r2SCAN+rVV10 predicts that a two-dimensional structure of Mo2ReS3Se3 has a calculated VBM–CBM gap of 0.00 eV. PET-MAD-S 1.6 (machine-learned potential) predicts that cinnabar mercury telluride [P3121, #152] has an incompressibility of 15 GPa. Experimentally, HgTe (cubic ZnS type, F-43m) has a bulk modulus of 44 GPa (mean cation polyhedral modulus, equals crystal's by symmetry). GGA-PBE predicts that Ba2LaTaO6 [R-3, #148] (4 GPa) has a calculated E_g^dir of 3.866 eV. PBE+U predicts that Gd2Ni3Si5 [Ibam] has a lattice parameter a of 9.608 angstrom, a b of 11.22 angstrom and a c of 5.679 angstrom. r2SCAN+D3(BJ) gives K2CuAs [Cmcm] (at 4.5 GPa) an electron band mass of 0.37 m_0. HSE predicts that GeSiO4 [Cmmm, #65] has a calculated VBM–CBM gap of 5.12 eV. GGA-PBE predicts that TaRhCo2 [P4/mmm, #123] has a lattice parameter a of 3.748 angstrom, a c of 3.693 angstrom, a mass per unit volume of 12.85 g/cm^3 and an average nearest-neighbor distance ⟨d_NN⟩ of 2.631 angstrom. SevenNet-0 (machine-learned potential) predicts that monoclinic Ni4B3 has a ΔH_f of -0.30 eV atom⁻¹. In experiments on Ni4B3 (orthorhombic, Pnma), the formation enthalpy is -179.1 kJ/mol (298 K).